Computed values

* Ru at the Σ5 (210)[001] symmetric tilt grain boundary in bcc Mo, one solute atom per 0.89 nm²: RPBE (remark: the same calculation in r2SCAN missed its lab check) segregation energy from a substitutional site in bulk Mo (negative if bound) (most stable site) -0.90 eV